Calculated properties

Formula & Case & Method & Remark & σ$_{peak}$ (O K-edge absorption, 1st of 2 peaks) [Mb] & Peak absorption cross section at the oxygen K edge (2nd peak out of 2) [Mb] \\
\hline
a-InGaZnO$_4$ model prepared by cooling at 3 K/ps & O atom (of a hydroxyl; neighbours Zn at 2.13 Å (which has 5 O), In at 2.21 Å (5 O), In at 2.49 Å (6 O); H at 0.970 Å; 0.97 Å from the defect) at interstitial H (charge +1; as a hydroxyl; nearest metals Zn at 2.4 Å, Zn at 2.5 Å, In at 2.6 Å, In at 2.8 Å and Ga at 3.3 Å), 1 eV broadening, energy scale calibrated to ZnO's measured peak & r2SCAN with a full core hole & not checked against measurements; a learned potential made the glass & 1.34 & 0.82 \\